Calculated properties

compound  symmetry  case  method  result
MoPt  -  (100) slab, about 11 Å thick ({0001} on the underlying hexagonal axes), with Ti for the outermost Mo  DFT-LDA  density of states within about 0.2 eV of the Fermi level 1.062 states/eV per atom
AgInBi  Imm2  (100) surface, 8.0 Å film  DFT (PBEsol)  density of states within about 0.2 eV of the Fermi level 0.375 states/eV per atom
Ag₃O₄  P2₁/c  (010) surface, 13.8 Å film  r²SCAN+D3(BJ)  density of states within about 0.2 eV of the Fermi level 0.548 states/eV per atom
MoSi₃C₄  P3m1  (112̄0) surface, 7.7 Å film  r2SCAN meta-GGA  density of states within about 0.2 eV of the Fermi level 0.281 states/eV per atom
tetragonal CsO₂  -  -  r2SCAN meta-GGA  density of states within about 0.2 eV of the Fermi level 2.135 states/eV per atom; mean Fermi velocity 0.945 10⁵ m/s
AlB2-type MgB₂  P6/mmm  -  vdW-DF-cx  density of states within about 0.2 eV of the Fermi level 0.229 states/eV per atom; mean Fermi velocity 8.484 10⁵ m/s
WC-type NbN  P6̄m2  -  optB88-vdW  density of states within about 0.2 eV of the Fermi level 0.121 states/eV per atom
TiGeSi  Imm2  (010) surface, 7.0 Å film  vdW-DF-C09  density of states within about 0.2 eV of the Fermi level 0.582 states/eV per atom